DFT results

r²SCAN predicts that oxygen vacancy (V_O) in amorphous indium gallium zinc oxide with In:Ga:Zn = 1:3:2 (168-atom sample no. 4) (remark: a learned potential made the glass; not checked against measurements) has an average relative energy across all O sites, each only locally relaxed, with the most stable configuration found as zero, charge +2 of 2.04 eV and a spread (standard deviation) of the site energies over all O sites in charge state +2, each locally relaxed of 0.84 eV. HSE06 on r2SCAN geometries predicts that an In atom (neighbours O at 2.09, 2.19, 2.21, 2.28, 2.29 and 2.30 Å; nearest metal In at 3.22 Å; 4.86 Å from the defect) at an O vacancy (charge +1; the missing O was bonded to 4 In; nearest metals In at 2.1 Å, In at 2.3 Å, In at 2.4 Å, In at 2.4 Å and Zn at 3.3 Å) in a-InZnO (In:Zn = 1:1) (remark: a learned potential made the glass; it may ionize in a larger cell; this form is never the stable one in HSE06) has a spin-up minus spin-down s-electron count in the atomic PAW sphere of 0.005 electrons, an atomic p spin population (PAW sphere) of 0.002 electrons and an on-site d spin population (PAW sphere) of 0.001 electrons. r2SCAN+rVV10 predicts that the reaction SiCl2(g) → SiCl2* (addition to dangling bonds; the Si atom bridges the two sites) at the two atoms of one dimer (bare Si and bare Si) on otherwise chlorine-terminated Si(001) 2x1 surface (2.36 nm² cell) (remark: the saddle may be that of another motion) has a Si-Si distance at the transition state (a bond that the reaction forms, shorter of two) of 2.33 Å, a Si-Si distance at the transition state (a bond that the reaction forms, longer of two) of 3.44 Å and a minimum possible magnitude of the imaginary frequency at the saddle point of 33 cm⁻¹. rev-vdW-DF2//r2SCAN+rVV10 gives the reaction [C4H10O3P]H* + HfCl4 → [C4H10O3P]HfCl3* + HCl at a full inhibitor layer of butylphosphonic acid (bound by BuPO3H2 + OH* → PC4H10O3* + H2O; 3.4 per nm²), less one molecule per cell, on non-crystalline TiO2 with 4.1 surface OH groups per square nanometer (1.46 nm² cell) (remark: not checked against measurements; one patch of a glass that a learned potential made; the reference layer relaxed to a lower form; the separated products may be too high) a reaction energy including product desorption, relative to the separated reactants of -0.73 eV. rev-vdW-DF2//r2SCAN+rVV10 predicts that hydroxylated monoclinic HfO2(-111) (2.3 terminal OH and 2.3 bridging OH per nm²) with adsorbed HBr (coverage 0.76 per nm², reacted: split into Br (on Hf) and H (on O), 1 Br-H bond opened) (remark: not checked against measurements; other products may be lower) has a reaction energy for chemisorption from the gas, with reaction at the surface (negative = exothermic) of -1.61 eV. PBEsol gives interstitial Cu (Cu_{i}) diffusion in 4H-SiC (path: the lowest for long-range travel, charge +1) (remark: not checked against measurements) a diffusion barrier of 1.68 eV. r2SCAN+rVV10 gives the reaction Si-O + H2 → Si-H + H-O of one molecule with one Si-O bond in H-free a-SiO_xC_y with 9 at.% C (cell composition Si42C10O64) (at one 1.7 Å bond picked for a low transition state, with the attacked Si bonded to 3 O and 1 C, and the leaving O to 2 Si at an angle of 125° to the bond) (remark: this method missed its lab check on reaction energies; the glass is a bond-switching model) a reaction energy relative to the gas-phase molecule and the pristine glass (negative = exothermic) of -0.38 eV. r2SCAN+rVV10 predicts that the removal of one surface atom as SO2(g) on monolayer MoS2, after replacing 5.7 S per nm² by O (1.40 nm² cell) (remark: not checked against measurements; an upper bound) has a ΔE_removal at the most favorable site found, with any ligands drawn from the surface of 9.01 eV. r2SCAN+rVV10 gives C in place of N at the 180° domain wall on (10-10) in wurtzite AlN (the zigzag inversion boundary IDB*, charge -1, one defect per 93 Å² of wall, wall moving held flat) (remark: not checked against measurements; uncorrected for its images' field, which can attract the wall) a ΔE‡ of the domain-wall step through the defect, easier direction of 2.927 eV, a ΔE‡ of the domain-wall step through the defect, harder direction of 3.026 eV, a largest overall uphill energy for the domain wall to get past the defect, easier of the two directions of 3.169 eV and an overall energy barrier for the domain wall to pass the defect, harder direction of 3.193 eV. r2SCAN-D4//ωB97X-D3(BJ) gives gaseous Ta(SiMe3)F4 (name: tetrafluoro(trimethylsilyl)tantalum) (remark: not checked against measurements) an ionization energy without geometry relaxation of 9.20 eV, an IE_ad (rearranged cation structure) of 7.61 eV, a vertical electron affinity of 0.49 eV, an adiabatic electron affinity Eea of 1.10 eV and a VDE (anion) of 1.88 eV. B2GP-PLYP-D3(BJ)//ωB97X-D3(BJ) gives the gas-phase dissociative electron attachment e⁻ + HfCl(OMe)2 → HfCl(OMe)⁻ + OCH3 (remark: not checked against measurements) a minimum energy thermochemically required for the reaction at 0 K of 4.41 eV. r2SCAN on r2SCAN+rVV10 geometries gives a C atom (in C3H7Cl2Si; bonded to 2 H, C and Si) of reacted Si(nPr)Cl3 (split into C3H7Cl2Si (on O) and Cl (on Mo)) on Mo(110) with half a monolayer of O adsorbed at three-fold hollows in a (2×1) pattern (coverage 0.89 per nm²) (remark: other products may be lower) a ground-state q_Bader(C) of -0.76 e, a C Bader charge (core-hole state, incl. hole charge) of -1.42 e and a ΔN_Bader of the adsorbate (core-hole state minus ground state, overestimates charge transfer) of 0.31.